Within rev-vdW-DF2, Cu (copper) is found to have an elastic constant C44 of 78.84 GPa. Measurements on it find a C44 of 75 GPa (single crystal, 300 K). Within LDA, intermetallic ZnIr in Pm-3m, No. 221 is found to have an elastic constant C44 of 158.0 GPa, a Poisson's ratio (Hill average) of 0.326, a longitudinal speed of sound in a polycrystal of 5.001 km/s, a transverse speed of sound in a polycrystal of 2.542 km/s and an elastic Debye temperature of 359.8 K. Within MACE-MPA-0 (machine-learned potential), KLaZrO4 in P4/nmm is found to have an elastic constant C44 of 35.34 GPa, a Poisson's ratio (Hill average) of 0.296, a longitudinal speed of sound in a polycrystal of 5.496 km/s, a transverse speed of sound in a polycrystal of 2.961 km/s and an elastic Debye temperature of 386.2 K. PtS<sub>2</sub> (platinum(IV) sulfide) in P-3m1, No. 164 was studied in LDA, where its elastic constant C44 equals 66.84 GPa.